First-principles data

At the r2SCAN meta-GGA level, a Zn atom (bonded to 4 O; 2.43 Å from the defect) at interstitial H (charge +1; as a hydroxyl; nearest metals Zn at 2.4 Å, Zn at 2.4 Å, In at 2.6 Å, Ga at 2.7 Å and In at 2.9 Å) in amorphous indium gallium zinc oxide with an atomic ratio of In:Ga:Zn = 5:1:6 (remark: not checked against measurements; a learned potential made the glass; without the cell's charged background, about 0.2 eV higher per unit of positive charge; with the core hole its sign may differ) shows a Zn 1s binding energy shift in the initial-state approximation, relative to the Zn mean in the pristine film of -0.11 eV and an initial-state chemical shift of the Zn 1s XPS binding energy from the same atom's defect-free value of 0.40 eV. At the HSE06 on r2SCAN geometries level, an O atom (bonded to 2 Ga and 2 Zn; 3.24 Å from the defect) at an O vacancy holding two H (charge +2; as one H on metal and a hydroxyl; the missing O was bonded to 4 Zn; nearest metals Zn at 1.8 Å, Zn at 2.1 Å, Zn at 2.7 Å, Zn at 2.9 Å and Ga at 3.5 Å) in amorphous indium gallium zinc oxide with an atomic ratio of In:Ga:Zn = 1:3:6 (remark: such values missed their lab check; a learned potential made the glass) shows a ¹⁷O quadrupolar coupling constant C_Q of 3.44 MHz. At the harmonic transition-state theory on r2SCAN+rVV10//rev-vdW-DF2 level, Al(CH3)3F* + MoF5* → Al(CH3)2F* + Mo(CH3)F5* on Mo(111) (remark: the same calculation in rev-vdW-DF2 missed its lab check on barriers; only an estimate, as no saddle converged; further bonds break past the saddle) shows a lg(k_f/s⁻¹) at 200 °C, site-normalised, unit coverages of -5.6, a lg(k_f/s⁻¹) at 300 °C, site-normalised, unit coverages of -2.2, a lg(k_f/s⁻¹) at 400 °C, site-normalised, unit coverages of 0.2 and a log10 of the reverse rate constant in s⁻¹ at 300 °C, per site at unit coverages of -9.2. According to HSE06 hybrid DFT, Si on C's site near the interface of SiO2 on 4H-SiC(1-100) (1.9 Å into the 4H-SiC from interface 1, at a site bonded to 4 Si) (remark: one site in one model; this method missed its lab check) has a Franck–Condon level for +1 → 0 above the valence band top of 4H-SiC of 0.71 eV, a relaxation energy after the vertical transition from charge +1 to 0 of 0.46 eV, a Franck–Condon level for 0 → +1 above the valence band top of 4H-SiC of -0.06 eV, a relaxation energy after the vertical transition from charge 0 to +1 of 0.32 eV and a 1D configuration coordinate offset ΔQ, charge states +1/0 of 0.9 amu^½ Å. According to HSE06 on r2SCAN geometries, Ge_Si at the Si core of the vacancy-type Frank partial dislocation in SiC (carborundum) (P63mc, #186) (4H polytype, Burgers vector 1/4[0001], line along ⟨11-20⟩, fault plane (0001), lowest core structure found, one defect per 12.3 Å of line) (remark: not checked against measurements) has a most stable charge state at the dislocation core with the Fermi level at mid-gap of 0.00 e, a most stable charge state in the bulk with the Fermi level at mid-gap of 0.00 e and a +2/0 charge-state transition energy at the dislocation core, referenced to the bulk valence band edge of 0.70 eV. At the B3LYP-D4/C-PCM level, OH⁻-mediated Si–N bond scission in the SiCN model cluster Si(OH)3-N(CH3)SiH3 in water (3 further explicit waters, etchant at 1 mol/L, associative path) (remark: this method missed its lab check; ωB97M-V's Si-N barriers are far below those from measured etch rates) shows a free energy rise between the two structures that determine the ωB97M-V barrier (25 °C) of 79.8 kJ/mol. At the harmonic transition-state theory on RPBE//rev-vdW-DF2 level, F transfer to the surface (RuF4* → RuF3* + F*) on the Al-terminated RuAl(100) slab with a preadsorbed C layer of 7.4 atoms nm⁻² (1.07 nm² cell) (remark: the surface itself rearranges; the layer rearranges into a lower form than its reference; the layer has a lower arrangement that the search missed; counts from the reactant's rearranged layer; the search may have missed a lower arrangement of the layer; further bonds break past the saddle) shows a log10 of the forward rate constant in s⁻¹ at 200 °C of 10.4, a log10 of the forward rate constant in s⁻¹ at 300 °C of 10.9 and a log10 of the forward rate constant in s⁻¹ at 400 °C of 11.3. At the HISS level, the (v_N–Fe_Ga) defect complex in GaN (gallium mononitride) (net spin 4 μB at charge +2 and 5 μB at charge +1) (remark: such values missed their lab check) shows an emission bandwidth at 0 K for electron capture by a center of charge +2 of 0.40 eV. At the r2SCAN meta-GGA level, an O atom (bonded to 2 In and 2 Zn; 2.53 Å from the defect) at an O vacancy holding one H (charge +1; as H on metal; the missing O was bonded to 4 In and 1 Zn; nearest metals Zn at 2.1 Å, In at 2.3 Å, In at 2.3 Å, In at 2.5 Å and In at 2.7 Å) in a-InZnO (In:Zn = 2:1) (remark: such values missed their lab check; a learned potential made the glass; the sign means little, as η is near 1) shows a ¹⁷O quadrupolar coupling constant C_Q of -3.43 MHz and an EFG asymmetry parameter η of 0.95. At the r2SCAN meta-GGA level, GaAs (gallium monoarsenide) (F-43m, #216) (under a constant hydrostatic pressure of 8 GPa, in tension along [100], other stresses relaxed, stress and strain counted from the hydrostatic state) (remark: past the first instability in r2SCAN) shows a transverse strain along [010] at 25% tensile strain of -6.2 %. According to r2SCAN meta-GGA, NiAl3 (nickel trialuminide) (Pnma, #62) (cementite-type structure, axes c < a < b, in tension along [001], other stresses relaxed) has a bond distance r_Ni–Al (bond with the largest elongation, ε_tensile = 0%) of 2.673 Å, a bond distance r_Ni–Al (bond with the largest elongation, ε_tensile = 1%) of 2.705 Å, a bond distance r_Ni–Al (bond with the largest elongation, ε_tensile = 2.5%) of 2.752 Å, a bond distance r_Ni–Al (bond with the largest elongation, ε_tensile = 5%) of 2.837 Å, a bond distance r_Ni–Al (bond with the largest elongation, ε_tensile = 7.5%) of 2.932 Å and a bond distance r_Ni–Al (bond with the largest elongation, ε_tensile = 10%) of 3.039 Å. At the HSE06 on r2SCAN geometries level, an O atom (bonded to 2 In and 1 Ga at 1.81 to 2.18 Å) in amorphous In-Ga oxide (In:Ga = 1:1) (defect-free, quenched sample 7) (remark: such values missed their lab check; a learned potential made the glass) shows a ¹⁷O quadrupolar coupling constant C_Q of 6.90 MHz. According to rev-vdW-DF2//r2SCAN+rVV10, the reaction N(surface) + 3/2 Br2(g) → 3 Br(surface) + 1/2 N2(g) on Br-substituted β-Si3N4(0001) (rearranged, initially clean, 1.3 N replaced per nm², 3 Br per replaced N) (1.50 nm² cell) (remark: not checked against measurements; a rebuilt layer, which a real surface needn't reach; its edge-sharing tetrahedra may be unusually reactive) has a mean ΔE_rxn from zero up to this coverage of -7.03 eV. According to DFT (PBEsol), the band of the O-H stretch of hydrogen-bonded OH bonded to two Zn (one mode per cell) at the reacting site after the step O-HfCl3* + H2O → O-HfCl2(OH)* + HCl (earlier: HfCl4 binds at O-H and loses Cl as HCl) on amorphous InGaZnO4 surface carrying 6.9 × 10¹⁴ OH/cm² (1.2 nm² cell) (remark: not checked against measurements; one small patch, and a learned potential made the glass; other bonds also changed, which the equation doesn't show; the product may have lower forms; rough, from few k-points) has a sum of the two in-plane components of the infrared intensity per cell of 1200 km/mol. According to r2SCAN+rVV10, the reaction HfBr* + F* + SiBr4(g) → HfBr2* + SiFBr3(g) at a top Hf atom (originally bonded to 6 F; already out on the surface, 6.3 Å from its lattice site) on fluorinated (-111) facet of m-HfO2 carrying 18.3 F per square nanometre (in a rebuilt form of the surface, 1.31 nm² cell) (remark: not checked against measurements; the surface has many rebuilt forms, and lower ones may exist; the surface is metastable, as it has a lower form) has a ΔE_rxn for the ligand-uptake step of -0.28 eV. According to HSE06 hybrid DFT, interstitial H near the HfO2/GaAs(110) interface (1.7 Å into the amorphous HfO2 from interface 2, the lower (110) face of GaAs against HfO2, bonded to 1 O at charge +1, bonded to 1 Ga + 1 Hf at charge -1, Fermi level at the VBM of GaAs, against H2 molecules) (remark: one site in one model; the H stays a proton, with its electrons on the stack's own atoms; not checked against measurements) has a ΔE_f, charge state 0 of 0.98 eV. At the r2SCAN+rVV10 with HSE06 band edges level, Fe_i in 2H-molybdenum(IV) selenide (remark: a lower state may be missing; such peaks were too low in GaN) shows an emission peak energy for radiative hole capture in charge state 0 of 0.81 eV. According to r2SCAN+rVV10//rev-vdW-DF2, the reaction AlH2(Me-amd)* → AlH(Me-amd)* + H* on Al-terminated NiAl(100) (Me-amd: N,N'-dimethylacetamidinate) (remark: this method puts whole depositions too far uphill) has a reaction energy relative to isolated adsorbed species, without coadsorbate interactions of 0.20 eV. According to ωB97X-D3(BJ), the gas-phase protolysis SiH2Cl2 + CH3C(O)OH → SiH2ClOC(CH3)(O) + HCl has a Δ_rS(298 K, 1 bar) of -20.9 J/(mol K) and a zero-point energy difference (products minus reactants) of -11.0 kJ/mol. According to PBEsol on HSE06 geometries, Ga on Zr's site in monoclinic ZrO2 (P21/c) (charge 0, spin 1/2, about C1 symmetry, nucleus: O with 1 Ga at 1.91 Å and 2 Zr at 2.03 to 2.15 Å, 2.74 Å from the atom with the most spin) (remark: a lower, rearranged state exists) has an isotropic hyperfine parameter a for ¹⁷O of -3.76 MHz, an anisotropic ¹⁷O hyperfine coupling constant b (A∥ = a + 2b) of -8.59 MHz, a ¹⁷O quadrupolar coupling constant C_Q of -1.83 MHz and a net unpaired spin inside the atomic Voronoi polyhedron of 0.053 electrons. According to r2SCAN + Landauer transport, Cu substituting for Sc at the Σ3 (112)[1-10] symmetric tilt grain boundary in L12 Al3Sc (0.61 solute atoms per nm²) (remark: this method missed its lab check on pure metals' clean boundaries; may not be converged) has an excess specific resistance relative to the clean boundary of 0.030 fΩ m², an areal resistance of 1.81 fΩ m², a mean electron reflectance of 50.4 % and a ballistic Landauer conductance per unit area of 0.2788 ×10¹⁵ S/m². According to HSE06 hybrid DFT, an Al atom (bonded to 3 O at 1.74 to 1.82 Å and 2 Al at 2.54 to 2.84 Å; 1.5 Å from the defect's centre; 4.3 Å into the amorphous Al2O3 from the interface) at an O vacancy (charge 0; 3.7 Å into the amorphous Al2O3 from the interface) in a stack of amorphous SiO2 with an amorphous Al2O3 overlayer (remark: one small model of the interface) has an IAO atomic charge of aluminum in the electronic ground state of 0.93 e. At the TASK level, a Si dangling bond (backed by three Si, a centre of the Pb family) with B in place of the Si near the interface of SiO2 on fully strained Si0.75Ge0.25(110) (a_∥ = a_Si) (0.8 Å into the Si0.75Ge0.25 from interface 2) (remark: one site in one model; shallow levels aren't counted) shows a q(E_F = E_VBM), Si0.75Ge0.25 of 0.00 e and a q(E_F = E_CBM), Si0.75Ge0.25 of -1 e. According to r2SCAN meta-GGA, interstitial H near the Si3N4/GaN(1-100) interface (2.2 Å into the GaN from interface 2, bonded to 1 N at charge +1, bonded to 3 Ga at charge -1, Fermi level at the VBM of GaN, against H2 molecules) (remark: one site in one model; its rebonding leaves an atom further out short of a bond; not checked against measurements) has a ΔE_f, charge state +1 of -0.64 eV.